First-principles data

A Cu atom (bonded to 2 O and 2 C) of gaseous (hexafluoroacetylacetonato)(vinyltrimethylsilane)copper (Cu(hfac)(vtms)) (single molecule in vacuum) was studied in r²SCAN+rVV10, where its bond length d(Cu-O) equals 1.92 angstrom and its bond length d(Cu-C) equals 1.96 angstrom.